Relaxed structures from a DFT study of these cases:
- the etch step (*GeH)(*Si)2SiH + H2O2(g) → (*Si)2SiH(OH) + *GeH(OH) (H2O2 breaking the Si-Ge dimer bond) on Si0.5Ge0.5(100)-(2×1), with one H on each dimer atom
- the etch step H2O2(g) → H2O (near the surface, with no covalent bond to it) + O (on a further Ge and a further Si), with the surface's Ge-Si parted (the first reaction of H2O2 near the Si-Ge dimer bond of (*GeH)(*Si)2SiH) on Si0.5Ge0.5(100)-(2×1), with one H on each dimer atom

They can include metastable forms, forms that only their symmetry keeps from distorting, and reference structures, such as a clean host or a free molecule. Many lattices were held, and may come from another functional. Learned potentials proposed many of the starting structures, and made any amorphous part.

A slab (28 Ge, 26 H, 2 O and 28 Si atoms), relaxed in r2SCAN+rVV10 with the first 32 atoms held:
84
Lattice="11.0667 0 0 0 11.0667 0 0 0 25" pbc="T T F"
H 3.598 0.842 6.015
H 9.121 0.841 6.005
H 4.704 1.916 6.021
H 10.257 1.954 6.036
H 0.807 3.582 6.037
H 6.372 3.599 6.016
H 1.93 4.685 6.029
H 7.483 4.721 6.046
H 9.133 6.326 6.044
H 3.584 6.371 6
H 4.724 7.489 6.036
H 10.237 7.505 6.044
H 0.831 9.102 6.049
H 6.342 9.119 6.042
H 1.928 10.234 6.016
H 7.467 10.225 6.018
Ge 2.767 0 6.959
Ge 8.3 0 6.959
Si 0 2.767 6.959
Ge 5.533 2.767 6.959
Ge 2.767 5.533 6.959
Si 8.3 5.533 6.959
Si 0 8.3 6.959
Si 5.533 8.3 6.959
Si 1.383 1.383 8.343
Ge 6.917 1.383 8.343
Si 4.15 4.15 8.343
Ge 9.683 4.15 8.343
Si 1.383 6.917 8.343
Si 6.917 6.917 8.343
Ge 4.15 9.683 8.343
Ge 9.683 9.683 8.343
Si 2.723 2.809 9.674
Si 0.054 5.513 9.706
Ge 5.529 5.536 9.728
Ge 2.751 8.28 9.746
Si 8.258 8.3 9.689
Si 5.551 11.046 9.718
Ge 11.064 0.045 9.765
Ge 8.332 2.742 9.793
Ge 4.117 1.386 10.986
Ge 9.667 6.9 10.994
Si 1.366 4.126 11.138
Si 6.932 4.166 11.067
Si 1.395 9.703 11.067
Si 9.716 1.399 11.237
Ge 4.156 6.921 11.232
Ge 6.908 9.664 11.175
Ge 5.532 2.777 12.373
Si 8.276 5.544 12.364
Ge 11.053 8.325 12.382
Si 2.77 11.056 12.36
Si 0.035 2.765 12.584
Ge 2.721 5.493 12.629
Si 5.535 8.308 12.649
Ge 8.342 11.058 12.647
Si 1.459 1.287 13.82
Si 6.981 6.835 13.848
Si 4.078 9.774 13.841
Ge 6.823 1.435 13.943
Ge 9.629 4.239 13.861
Si 9.779 9.611 13.937
Ge 4.221 4.077 13.961
Ge 1.283 6.985 13.955
Si 4.99 0.447 15.12
Si 6.062 5.08 15.125
Ge 8.792 7.774 15.13
Ge 2.277 8.873 15.143
Si 0.524 10.59 15.07
Ge 3.255 2.172 15.155
Ge 7.772 3.322 15.17
Si 10.522 6.041 15.163
H 5.341 0.03 16.509
H 5.722 5.498 16.517
H 0.184 11.061 16.453
H 2.817 2.509 16.599
H 8.184 2.98 16.62
H 10.843 5.62 16.555
H 8.329 8.142 16.564
H 2.694 8.555 16.586
O -0.001 8.357 17.523
H 10.144 8.333 17.821
H 0.683 10.052 17.979
O 0.586 9.245 18.512

A slab (28 Ge, 26 H, 2 O and 28 Si atoms), relaxed in r2SCAN+rVV10 with the first 32 atoms held:
84
Lattice="11.0667 0 0 0 11.0667 0 0 0 25" pbc="T T F"
H 3.598 0.842 6.015
H 9.121 0.841 6.005
H 4.704 1.916 6.021
H 10.257 1.954 6.036
H 0.807 3.582 6.037
H 6.372 3.599 6.016
H 1.93 4.685 6.029
H 7.483 4.721 6.046
H 9.133 6.326 6.044
H 3.584 6.371 6
H 4.724 7.489 6.036
H 10.237 7.505 6.044
H 0.831 9.102 6.049
H 6.342 9.119 6.042
H 1.928 10.234 6.016
H 7.467 10.225 6.018
Ge 2.767 0 6.959
Ge 8.3 0 6.959
Si 0 2.767 6.959
Ge 5.533 2.767 6.959
Ge 2.767 5.533 6.959
Si 8.3 5.533 6.959
Si 0 8.3 6.959
Si 5.533 8.3 6.959
Si 1.383 1.383 8.343
Ge 6.917 1.383 8.343
Si 4.15 4.15 8.343
Ge 9.683 4.15 8.343
Si 1.383 6.917 8.343
Si 6.917 6.917 8.343
Ge 4.15 9.683 8.343
Ge 9.683 9.683 8.343
Si 2.722 2.81 9.673
Si 0.054 5.513 9.706
Ge 5.53 5.535 9.728
Ge 2.75 8.28 9.746
Si 8.258 8.301 9.689
Si 5.55 11.047 9.718
Ge 11.063 0.045 9.766
Ge 8.332 2.741 9.793
Ge 4.116 1.387 10.987
Ge 9.665 6.9 10.994
Si 1.365 4.125 11.138
Si 6.934 4.167 11.068
Si 1.394 9.702 11.067
Si 9.716 1.399 11.239
Ge 4.155 6.921 11.23
Ge 6.909 9.666 11.175
Ge 5.534 2.776 12.373
Si 8.276 5.544 12.367
Ge 11.049 8.326 12.382
Si 2.766 11.059 12.361
Si 0.033 2.766 12.587
Ge 2.721 5.491 12.626
Si 5.539 8.304 12.645
Ge 8.342 11.058 12.651
Si 1.455 1.288 13.826
Si 4.087 9.779 13.832
Ge 6.825 1.438 13.947
Ge 9.632 4.242 13.865
Si 6.986 6.84 13.851
Si 9.776 9.605 13.94
Ge 4.223 4.079 13.957
Ge 1.27 6.972 13.952
Si 4.988 0.452 15.119
Si 6.06 5.085 15.123
Ge 8.789 7.774 15.148
Ge 2.267 8.879 15.106
Si 0.513 10.593 15.08
Ge 3.255 2.178 15.152
Ge 7.772 3.327 15.174
Si 10.511 6.041 15.176
H 5.334 0.031 16.509
H 5.713 5.5 16.514
H 2.736 8.563 16.55
H 0.19 11.017 16.478
H 2.83 2.525 16.596
H 8.178 2.986 16.626
H 10.852 5.61 16.558
H 8.326 8.153 16.569
O 11.016 8.198 17.513
H 1.761 7.791 17.83
H 10.851 9.033 17.975
O 0.966 7.605 18.362

A slab (28 Ge, 26 H, 2 O and 28 Si atoms), relaxed in r2SCAN+rVV10 with the first 32 atoms held:
84
Lattice="11.0667 0 0 0 11.0667 0 0 0 25" pbc="T T F"
H 3.598 0.842 6.015
H 9.121 0.841 6.005
H 4.704 1.916 6.021
H 10.257 1.954 6.036
H 0.807 3.582 6.037
H 6.372 3.599 6.016
H 1.93 4.685 6.029
H 7.483 4.721 6.046
H 9.133 6.326 6.044
H 3.584 6.371 6
H 4.724 7.489 6.036
H 10.237 7.505 6.044
H 0.831 9.102 6.049
H 6.342 9.119 6.042
H 1.928 10.234 6.016
H 7.467 10.225 6.018
Ge 2.767 0 6.959
Ge 8.3 0 6.959
Si 0 2.767 6.959
Ge 5.533 2.767 6.959
Ge 2.767 5.533 6.959
Si 8.3 5.533 6.959
Si 0 8.3 6.959
Si 5.533 8.3 6.959
Si 1.383 1.383 8.343
Ge 6.917 1.383 8.343
Si 4.15 4.15 8.343
Ge 9.683 4.15 8.343
Si 1.383 6.917 8.343
Si 6.917 6.917 8.343
Ge 4.15 9.683 8.343
Ge 9.683 9.683 8.343
Si 2.723 2.806 9.674
Si 0.055 5.51 9.705
Ge 5.531 5.537 9.729
Ge 2.752 8.282 9.746
Si 8.256 8.3 9.689
Si 5.549 11.046 9.719
Ge 11.065 0.047 9.766
Ge 8.333 2.742 9.792
Ge 4.113 1.38 10.993
Ge 9.664 6.896 10.989
Si 1.366 4.121 11.138
Si 6.935 4.167 11.067
Si 1.396 9.705 11.067
Si 9.718 1.401 11.239
Ge 4.159 6.925 11.231
Ge 6.906 9.665 11.177
Ge 5.535 2.775 12.368
Si 8.278 5.543 12.368
Ge 11.048 8.324 12.367
Si 2.768 11.052 12.377
Si 0.04 2.76 12.593
Ge 2.722 5.493 12.616
Ge 8.345 11.055 12.644
Si 5.536 8.308 12.657
Si 1.454 1.278 13.844
Ge 6.83 1.436 13.936
Ge 4.227 4.086 13.947
Ge 9.632 4.236 13.867
Si 6.99 6.84 13.855
Ge 1.284 6.988 13.931
Si 9.786 9.61 13.925
Si 4.074 9.767 13.862
Si 4.993 0.46 15.114
Si 6.064 5.082 15.122
Si 10.526 6.052 15.148
Ge 8.798 7.785 15.137
Si 0.51 10.581 15.099
Ge 3.262 2.189 15.151
Ge 7.771 3.321 15.172
Ge 2.262 8.863 15.15
H 5.397 0.057 16.499
H 5.715 5.492 16.514
H 10.869 5.655 16.545
H 0.137 10.999 16.48
H 2.841 2.568 16.593
H 8.174 2.974 16.624
H 8.366 8.158 16.572
H 2.665 8.48 16.581
O 2.712 10.992 17.699
H 2.711 0.828 18.05
H 4.466 10.36 17.969
O 3.694 10.36 18.56

A slab (28 Ge, 26 H, 2 O and 28 Si atoms), relaxed in r2SCAN+rVV10 with the first 32 atoms held:
84
Lattice="11.0667 0 0 0 11.0667 0 0 0 27.5" pbc="T T F"
H 3.598 0.842 6.015
H 9.121 0.841 6.005
H 4.704 1.916 6.021
H 10.257 1.954 6.036
H 0.807 3.582 6.037
H 6.372 3.599 6.017
H 1.93 4.685 6.029
H 7.483 4.721 6.046
H 9.133 6.326 6.044
H 3.584 6.371 6
H 4.724 7.489 6.036
H 10.237 7.505 6.044
H 0.831 9.102 6.049
H 6.342 9.119 6.042
H 1.928 10.234 6.017
H 7.467 10.225 6.018
Ge 2.767 0 6.959
Ge 8.3 0 6.959
Si 0 2.767 6.959
Ge 5.533 2.767 6.959
Ge 2.767 5.533 6.959
Si 8.3 5.533 6.959
Si 0 8.3 6.959
Si 5.533 8.3 6.959
Si 1.383 1.383 8.343
Ge 6.917 1.383 8.343
Si 4.15 4.15 8.343
Ge 9.683 4.15 8.343
Si 1.383 6.917 8.343
Si 6.917 6.917 8.343
Ge 4.15 9.683 8.343
Ge 9.683 9.683 8.343
Si 2.722 2.81 9.673
Si 0.054 5.513 9.705
Ge 5.532 5.533 9.726
Ge 2.752 8.281 9.746
Si 8.258 8.301 9.688
Si 5.55 11.047 9.719
Ge 11.065 0.045 9.765
Ge 8.333 2.74 9.792
Ge 4.116 1.388 10.987
Ge 9.666 6.899 10.991
Si 1.367 4.125 11.138
Si 6.933 4.163 11.067
Si 1.395 9.702 11.067
Si 9.716 1.397 11.238
Ge 4.158 6.918 11.23
Ge 6.909 9.665 11.174
Ge 5.534 2.775 12.376
Si 8.276 5.542 12.361
Ge 11.052 8.322 12.38
Si 2.767 11.058 12.362
Si 0.036 2.764 12.584
Ge 2.724 5.489 12.63
Si 5.538 8.304 12.647
Ge 8.343 11.055 12.65
Si 1.456 1.287 13.826
Si 6.985 6.835 13.846
Si 4.089 9.779 13.836
Ge 6.83 1.436 13.946
Ge 9.637 4.243 13.857
Si 9.777 9.601 13.936
Ge 4.224 4.074 13.966
Ge 1.277 6.975 13.956
Si 4.996 0.449 15.123
Si 6.069 5.079 15.125
Ge 8.787 7.771 15.138
Ge 2.268 8.884 15.114
Si 0.511 10.594 15.08
Ge 3.256 2.169 15.162
Ge 7.782 3.325 15.169
Si 10.514 6.041 15.173
H 5.341 0.026 16.512
H 5.737 5.497 16.519
H 0.186 11.022 16.475
H 2.828 2.506 16.607
H 8.196 2.982 16.619
H 10.85 5.609 16.556
H 8.32 8.152 16.559
H 2.727 8.573 16.561
O 10.98 8.223 17.51
H 1.72 7.87 17.9
H 10.739 9.053 17.949
O 0.916 7.706 18.423

A slab (28 Ge, 26 H, 2 O and 28 Si atoms), relaxed in r2SCAN+rVV10 with the first 32 atoms held:
84
Lattice="11.0667 0 0 0 11.0667 0 0 0 27.5" pbc="T T F"
H 3.598 0.842 6.015
H 9.121 0.841 6.005
H 4.704 1.916 6.021
H 10.257 1.954 6.036
H 0.807 3.582 6.037
H 6.372 3.599 6.017
H 1.93 4.685 6.029
H 7.483 4.721 6.046
H 9.133 6.326 6.044
H 3.584 6.371 6
H 4.724 7.489 6.036
H 10.237 7.505 6.044
H 0.831 9.102 6.049
H 6.342 9.119 6.042
H 1.928 10.234 6.017
H 7.467 10.225 6.018
Ge 2.767 0 6.959
Ge 8.3 0 6.959
Si 0 2.767 6.959
Ge 5.533 2.767 6.959
Ge 2.767 5.533 6.959
Si 8.3 5.533 6.959
Si 0 8.3 6.959
Si 5.533 8.3 6.959
Si 1.383 1.383 8.343
Ge 6.917 1.383 8.343
Si 4.15 4.15 8.343
Ge 9.683 4.15 8.343
Si 1.383 6.917 8.343
Si 6.917 6.917 8.343
Ge 4.15 9.683 8.343
Ge 9.683 9.683 8.343
Si 2.723 2.809 9.673
Si 0.056 5.512 9.707
Ge 5.541 5.53 9.725
Ge 2.745 8.282 9.746
Si 8.256 8.302 9.689
Si 5.55 11.047 9.717
Ge 0.002 0.035 9.765
Ge 8.33 2.749 9.792
Ge 4.115 1.385 10.986
Ge 9.666 6.902 10.992
Si 1.369 4.126 11.138
Si 6.944 4.174 11.086
Si 1.383 9.687 11.085
Si 9.719 1.399 11.217
Ge 4.155 6.915 11.209
Ge 6.907 9.665 11.175
Ge 5.534 2.776 12.373
Si 8.303 5.555 12.391
Ge 11.037 8.299 12.414
Si 2.766 11.052 12.358
Ge 8.341 0.01 12.631
Si 0.04 2.746 12.567
Ge 2.735 5.497 12.618
Si 5.51 8.308 12.629
Si 1.457 1.275 13.819
Si 6.938 6.83 13.832
Si 4.069 9.772 13.841
Ge 6.825 1.438 13.944
Ge 9.657 4.211 13.858
Si 9.794 9.66 13.93
Ge 4.222 4.073 13.959
Ge 1.307 6.974 13.965
Si 4.991 0.445 15.115
Si 6.062 5.068 15.132
Si 0.526 10.606 15.116
Ge 3.252 2.168 15.151
Ge 7.782 3.32 15.169
Ge 8.489 8.077 15.175
Ge 2.273 8.883 15.159
Si 10.759 5.796 15.264
O 9.644 6.83 15.9
H 0.341 5.106 16.414
H 0.177 0.012 16.482
H 5.343 0.024 16.502
H 5.725 5.495 16.521
H 7.858 8.652 16.463
H 2.817 2.506 16.594
H 8.19 2.972 16.619
H 2.713 8.55 16.589
H 10.467 7.785 17.274
O 11.053 8.434 17.697
H 10.727 8.525 18.596

A slab (28 Ge, 26 H, 2 O and 28 Si atoms), relaxed in r2SCAN+rVV10 with the first 32 atoms held:
84
Lattice="11.0667 0 0 0 11.0667 0 0 0 27.5" pbc="T T F"
H 3.598 0.842 6.015
H 9.121 0.841 6.005
H 4.704 1.916 6.021
H 10.257 1.954 6.036
H 0.807 3.582 6.037
H 6.372 3.599 6.017
H 1.93 4.685 6.029
H 7.483 4.721 6.046
H 9.133 6.326 6.044
H 3.584 6.371 6
H 4.724 7.489 6.036
H 10.237 7.505 6.044
H 0.831 9.102 6.049
H 6.342 9.119 6.042
H 1.928 10.234 6.017
H 7.467 10.225 6.018
Ge 2.767 0 6.959
Ge 8.3 0 6.959
Si 0 2.767 6.959
Ge 5.533 2.767 6.959
Ge 2.767 5.533 6.959
Si 8.3 5.533 6.959
Si 0 8.3 6.959
Si 5.533 8.3 6.959
Si 1.383 1.383 8.343
Ge 6.917 1.383 8.343
Si 4.15 4.15 8.343
Ge 9.683 4.15 8.343
Si 1.383 6.917 8.343
Si 6.917 6.917 8.343
Ge 4.15 9.683 8.343
Ge 9.683 9.683 8.343
Si 2.722 2.81 9.673
Si 0.054 5.513 9.706
Ge 5.531 5.535 9.725
Ge 2.753 8.279 9.746
Si 8.257 8.301 9.689
Si 5.551 11.046 9.718
Ge 11.065 0.044 9.765
Ge 8.333 2.739 9.792
Ge 4.115 1.386 10.986
Ge 9.666 6.901 10.993
Si 1.367 4.127 11.137
Si 6.933 4.164 11.065
Si 1.396 9.701 11.067
Si 9.717 1.397 11.237
Ge 4.16 6.919 11.231
Ge 6.908 9.664 11.176
Ge 5.532 2.776 12.372
Si 8.276 5.542 12.361
Ge 11.054 8.323 12.382
Si 2.77 11.055 12.36
Si 0.038 2.763 12.582
Ge 2.724 5.493 12.627
Ge 8.343 11.057 12.649
Si 5.536 8.306 12.651
Si 1.458 1.286 13.821
Si 6.982 6.832 13.847
Si 4.08 9.775 13.843
Ge 6.826 1.436 13.943
Ge 9.634 4.24 13.857
Si 9.781 9.609 13.937
Ge 4.223 4.076 13.96
Ge 1.289 6.988 13.957
Si 4.993 0.449 15.121
Si 6.065 5.077 15.126
Ge 8.794 7.771 15.126
Ge 2.28 8.877 15.147
Si 0.523 10.59 15.074
Ge 3.255 2.173 15.156
Ge 7.779 3.323 15.17
Si 10.527 6.04 15.16
H 5.343 0.031 16.51
H 5.725 5.495 16.518
H 0.183 11.059 16.457
H 2.818 2.51 16.601
H 8.19 2.98 16.622
H 10.844 5.617 16.553
H 8.33 8.139 16.561
H 2.694 8.558 16.59
O 11.059 8.348 17.529
H 10.14 8.314 17.836
H 0.673 10.043 17.991
O 0.579 9.233 18.521

A slab (28 Ge, 26 H, 2 O and 28 Si atoms), relaxed in r2SCAN+rVV10 with the first 32 atoms held:
84
Lattice="11.0667 0 0 0 11.0667 0 0 0 27.5" pbc="T T F"
H 3.598 0.842 6.015
H 9.121 0.841 6.005
H 4.704 1.916 6.021
H 10.257 1.954 6.036
H 0.807 3.582 6.037
H 6.372 3.599 6.017
H 1.93 4.685 6.029
H 7.483 4.721 6.046
H 9.133 6.326 6.044
H 3.584 6.371 6
H 4.724 7.489 6.036
H 10.237 7.505 6.044
H 0.831 9.102 6.049
H 6.342 9.119 6.042
H 1.928 10.234 6.017
H 7.467 10.225 6.018
Ge 2.767 0 6.959
Ge 8.3 0 6.959
Si 0 2.767 6.959
Ge 5.533 2.767 6.959
Ge 2.767 5.533 6.959
Si 8.3 5.533 6.959
Si 0 8.3 6.959
Si 5.533 8.3 6.959
Si 1.383 1.383 8.343
Ge 6.917 1.383 8.343
Si 4.15 4.15 8.343
Ge 9.683 4.15 8.343
Si 1.383 6.917 8.343
Si 6.917 6.917 8.343
Ge 4.15 9.683 8.343
Ge 9.683 9.683 8.343
Si 2.723 2.807 9.673
Si 0.054 5.511 9.705
Ge 5.532 5.536 9.726
Ge 2.754 8.28 9.746
Si 8.255 8.301 9.689
Si 5.549 11.046 9.719
Ge 0 0.046 9.765
Ge 8.334 2.741 9.791
Ge 4.115 1.384 10.99
Ge 9.664 6.899 10.989
Si 1.368 4.123 11.136
Si 6.934 4.165 11.065
Si 1.4 9.705 11.067
Si 9.718 1.399 11.237
Ge 4.162 6.923 11.231
Ge 6.906 9.664 11.177
Ge 5.534 2.777 12.369
Si 8.277 5.543 12.364
Ge 11.051 8.326 12.368
Si 2.773 11.054 12.373
Si 0.041 2.761 12.586
Ge 2.728 5.49 12.618
Ge 8.339 11.061 12.644
Si 5.536 8.308 12.659
Si 1.467 1.291 13.834
Ge 6.818 1.431 13.941
Ge 9.631 4.234 13.859
Si 6.988 6.835 13.852
Ge 1.285 6.984 13.93
Si 9.777 9.607 13.922
Si 4.086 9.781 13.863
Ge 4.222 4.076 13.954
Si 4.993 0.458 15.148
Si 6.064 5.077 15.122
Si 10.527 6.045 15.145
Ge 8.799 7.777 15.132
Ge 2.27 8.865 15.135
Si 0.515 10.584 15.065
Ge 3.26 2.186 15.171
Ge 7.773 3.316 15.168
H 5.382 0.049 16.526
H 5.722 5.491 16.515
H 10.868 5.648 16.542
H 0.157 10.994 16.465
H 2.813 2.573 16.595
H 8.186 2.973 16.62
H 8.365 8.151 16.568
H 2.644 8.499 16.579
H 1.825 0.062 17.676
O 2.776 10.938 17.726
O 3.212 0.909 18.651
H 3.5 0.358 19.392

A slab (28 Ge, 26 H, 2 O and 28 Si atoms), relaxed in r2SCAN+rVV10 with the first 32 atoms held:
84
Lattice="11.0667 0 0 0 11.0667 0 0 0 27.5" pbc="T T F"
H 3.598 0.842 6.015
H 9.121 0.841 6.005
H 4.704 1.916 6.021
H 10.257 1.954 6.036
H 0.807 3.582 6.037
H 6.372 3.599 6.017
H 1.93 4.685 6.029
H 7.483 4.721 6.046
H 9.133 6.326 6.044
H 3.584 6.371 6
H 4.724 7.489 6.036
H 10.237 7.505 6.044
H 0.831 9.102 6.049
H 6.342 9.119 6.042
H 1.928 10.234 6.017
H 7.467 10.225 6.018
Ge 2.767 0 6.959
Ge 8.3 0 6.959
Si 0 2.767 6.959
Ge 5.533 2.767 6.959
Ge 2.767 5.533 6.959
Si 8.3 5.533 6.959
Si 0 8.3 6.959
Si 5.533 8.3 6.959
Si 1.383 1.383 8.343
Ge 6.917 1.383 8.343
Si 4.15 4.15 8.343
Ge 9.683 4.15 8.343
Si 1.383 6.917 8.343
Si 6.917 6.917 8.343
Ge 4.15 9.683 8.343
Ge 9.683 9.683 8.343
Si 2.724 2.813 9.672
Si 0.057 5.514 9.705
Ge 5.533 5.532 9.728
Ge 2.756 8.278 9.749
Si 8.255 8.297 9.689
Si 5.547 11.043 9.718
Ge 11.065 0.045 9.762
Ge 8.331 2.742 9.791
Ge 4.115 1.387 10.986
Ge 9.664 6.896 10.991
Si 1.382 4.141 11.136
Si 6.935 4.165 11.073
Si 1.395 9.702 11.063
Si 9.715 1.398 11.23
Ge 4.165 6.918 11.236
Ge 6.887 9.642 11.175
Ge 5.535 2.769 12.377
Si 8.277 5.547 12.372
Ge 11.052 8.323 12.372
Si 2.763 11.061 12.358
Si 0.048 2.778 12.557
Ge 2.744 5.499 12.65
Ge 8.329 11.037 12.612
Si 5.528 8.287 12.683
Si 1.448 1.309 13.801
Ge 9.655 4.233 13.84
Si 4.058 9.777 13.85
Ge 6.835 1.404 13.921
Si 6.992 6.817 13.888
Si 9.757 9.607 13.904
Ge 4.249 4.072 13.985
Ge 1.285 7.001 13.959
Si 0.445 10.656 15.043
Si 4.989 0.448 15.112
Ge 7.832 3.258 15.137
Si 6.14 5.008 15.145
Si 10.523 6.045 15.149
Ge 8.8 7.784 15.143
Ge 2.188 8.957 15.126
Ge 3.249 2.168 15.152
O 4.218 6.992 15.885
H 0.102 0.007 16.435
H 5.331 0.025 16.506
H 10.861 5.636 16.545
H 2.814 2.495 16.601
H 8.254 2.903 16.582
H 5.933 5.276 16.597
H 4.009 6.362 16.594
O 5.113 7.901 16.576
H 8.386 8.164 16.582
H 2.514 8.762 16.627
H 4.51 8.655 16.723

A slab (28 Ge, 26 H, 2 O and 28 Si atoms), relaxed in r2SCAN+rVV10 with the first 32 atoms held:
84
Lattice="11.0667 0 0 0 11.0667 0 0 0 27.5" pbc="T T F"
H 3.598 0.842 6.015
H 9.121 0.841 6.005
H 4.704 1.916 6.021
H 10.257 1.954 6.036
H 0.807 3.582 6.037
H 6.372 3.599 6.017
H 1.93 4.685 6.029
H 7.483 4.721 6.046
H 9.133 6.326 6.044
H 3.584 6.371 6
H 4.724 7.489 6.036
H 10.237 7.505 6.044
H 0.831 9.102 6.049
H 6.342 9.119 6.042
H 1.928 10.234 6.017
H 7.467 10.225 6.018
Ge 2.767 0 6.959
Ge 8.3 0 6.959
Si 0 2.767 6.959
Ge 5.533 2.767 6.959
Ge 2.767 5.533 6.959
Si 8.3 5.533 6.959
Si 0 8.3 6.959
Si 5.533 8.3 6.959
Si 1.383 1.383 8.343
Ge 6.917 1.383 8.343
Si 4.15 4.15 8.343
Ge 9.683 4.15 8.343
Si 1.383 6.917 8.343
Si 6.917 6.917 8.343
Ge 4.15 9.683 8.343
Ge 9.683 9.683 8.343
Si 2.722 2.81 9.673
Si 0.054 5.513 9.706
Ge 5.531 5.534 9.726
Ge 2.753 8.279 9.746
Si 8.257 8.301 9.689
Si 5.551 11.047 9.718
Ge 11.066 0.044 9.764
Ge 8.333 2.739 9.791
Ge 4.116 1.387 10.985
Ge 9.667 6.902 10.993
Si 1.368 4.127 11.137
Si 6.933 4.164 11.065
Si 1.397 9.701 11.066
Si 9.717 1.397 11.236
Ge 4.16 6.919 11.231
Ge 6.908 9.665 11.176
Ge 5.532 2.777 12.372
Si 8.277 5.542 12.36
Ge 11.055 8.323 12.381
Si 2.771 11.055 12.359
Si 0.039 2.762 12.58
Ge 2.724 5.493 12.628
Si 5.537 8.306 12.65
Ge 8.343 11.058 12.648
Si 1.459 1.285 13.82
Si 6.983 6.831 13.845
Si 4.081 9.775 13.841
Ge 6.827 1.437 13.942
Ge 9.635 4.237 13.853
Si 9.781 9.609 13.935
Ge 4.223 4.076 13.962
Ge 1.289 6.987 13.955
Si 4.993 0.449 15.12
Si 6.066 5.078 15.125
Ge 8.796 7.768 15.123
Ge 2.28 8.876 15.145
Si 0.523 10.588 15.072
Ge 3.255 2.171 15.156
Ge 7.78 3.324 15.168
Si 10.528 6.037 15.156
H 5.344 0.03 16.509
H 5.731 5.497 16.518
H 10.844 5.611 16.548
H 0.183 11.055 16.456
H 2.818 2.508 16.601
H 8.19 2.984 16.62
H 8.333 8.136 16.558
H 2.698 8.556 16.587
O 0.012 8.316 17.49
H 10.162 8.263 17.803
H 0.668 10.011 17.983
O 0.594 9.188 18.495

A slab (28 Ge, 26 H, 2 O and 28 Si atoms), relaxed in r2SCAN+rVV10 with the first 32 atoms held:
84
Lattice="11.0667 0 0 0 11.0667 0 0 0 25" pbc="T T F"
H 3.598 0.842 6.015
H 9.121 0.841 6.005
H 4.704 1.916 6.021
H 10.257 1.954 6.036
H 0.807 3.582 6.037
H 6.372 3.599 6.016
H 1.93 4.685 6.029
H 7.483 4.721 6.046
H 9.133 6.326 6.044
H 3.584 6.371 6
H 4.724 7.489 6.036
H 10.237 7.505 6.044
H 0.831 9.102 6.049
H 6.342 9.119 6.042
H 1.928 10.234 6.016
H 7.467 10.225 6.018
Ge 2.767 0 6.959
Ge 8.3 0 6.959
Si 0 2.767 6.959
Ge 5.533 2.767 6.959
Ge 2.767 5.533 6.959
Si 8.3 5.533 6.959
Si 0 8.3 6.959
Si 5.533 8.3 6.959
Si 1.383 1.383 8.343
Ge 6.917 1.383 8.343
Si 4.15 4.15 8.343
Ge 9.683 4.15 8.343
Si 1.383 6.917 8.343
Si 6.917 6.917 8.343
Ge 4.15 9.683 8.343
Ge 9.683 9.683 8.343
Si 2.73 2.789 9.674
Si 0.048 5.53 9.705
Ge 5.535 5.532 9.726
Ge 2.756 8.277 9.748
Si 8.28 8.29 9.687
Si 5.531 11.054 9.72
Ge 11.061 0.05 9.768
Ge 8.332 2.743 9.791
Ge 4.088 1.358 11.039
Ge 9.697 6.928 11.04
Si 1.363 4.121 11.092
Si 6.936 4.166 11.07
Si 1.397 9.704 11.063
Ge 6.916 9.667 11.123
Si 9.712 1.405 11.241
Ge 4.163 6.916 11.231
Ge 5.528 2.775 12.374
Si 8.285 5.549 12.369
Ge 0.023 8.381 12.448
Si 2.715 11.018 12.437
Si 0.05 2.789 12.556
Ge 2.716 5.453 12.587
Si 5.582 8.313 12.607
Ge 8.315 11.044 12.615
Si 4.151 9.763 13.834
Si 1.407 1.315 13.851
Ge 6.823 1.431 13.934
Ge 9.635 4.237 13.858
Si 6.994 6.841 13.85
Ge 1.295 6.93 13.938
Ge 4.215 4.07 13.958
Si 9.748 9.653 13.953
Si 4.994 0.459 15.14
Si 6.064 5.078 15.111
Ge 8.79 7.794 15.146
Si 10.916 0.186 15.237
Ge 3.24 2.175 15.167
Ge 7.772 3.321 15.161
Si 10.512 6.049 15.164
Ge 2.998 8.16 15.175
H 9.889 1.219 15.559
H 4.015 7.134 15.725
H 5.354 0.042 16.525
H 5.738 5.478 16.511
H 2.839 2.525 16.616
H 8.172 2.987 16.615
H 10.852 5.649 16.561
H 8.35 8.139 16.586
O 2.381 8.983 16.688
H 1.166 10.088 16.688
O 0.438 10.754 16.671
H 2.311 8.362 17.422
